DFT results

B on Si's site next to interstitial Mn in diamond cubic Si [Fd-3m] (charge 0, spin 2, about Cs symmetry, nucleus: Si with 4 Si at 2.35 to 2.47 Å and 1 Mn at 2.41 Å, 2.41 Å from the atom with the most spin) was studied in HSE06 (remark: the isotropic part lacks core polarization), where its isotropic ²⁹Si hyperfine parameter A_iso equals 12.7 MHz and its silicon-29 dipolar hyperfine coupling constant (A∥ − A_iso)/2 equals 1.60 MHz.